{"formula": "hexagonal MnZn3", "sg": "P63/mmc", "case": "uniaxial [1-100] strain of +2%, laterally clamped", "xc": "PBEsol", "DOS near E_F (about ±0.2 eV) [states/eV per atom]": 0.431, "electron spin polarization in an energy window around E_F [%]": -20.37, "maximum site-projected spin moment [Bohr magnetons]": 3.080, "E(ε) − E(0) [meV atom⁻¹]": 2.460, "σ (uniaxial, tension positive) [GPa]": 2.956, "observed": "unstrained MnZn3 (α): ordered moment = 2.5 μB (for Mn, neutron diffraction)"}